Calculated properties

| formula | symmetry | functional | mean Bader basin volume (Co) [Å³] | mean Bader basin volume (P) [Å³] | mean Bader basin volume (O) [Å³] |
|---|---|---|---|---|---|
| Co3(PO4)4 | P2_1/c | r2SCAN+U | 8.0 | 2.8 | 15.4 |